Computed values

Compound	Case	Functional	Remark	Bond length C-H [Å]	Height above the adsorbate-free surface's top heavy atom [Å]
dehydrated a-SiO2 surface carrying free OH groups (1.4 per nm²) alongside strained, exposed Si atoms	C atom (bonded to 3 H and Si; C-Si 1.84 Å) of intact adsorbed SiMe2(NMe2)2, at a coverage of 0.69/nm²	r2SCAN+rVV10	one small patch, and a learned potential made the glass; the surface is metastable, as it has a lower form	1.09	-0.3